Simulation summary

A gold atom occupying a ruthenium lattice site in ruthenium iron iridium silicide RuFeIrSi in F-43m (25% Au) was studied in TM, where its density of states within about 0.4 eV of the Fermi energy equals 0.807 states/eV per atom, its spin polarization around the Fermi energy equals -55.13 %, its total magnetization of the cell equals 15.31 Bohr magnetons and its highest spin magnetic moment among all atomic sites equals 2.955 Bohr magnetons.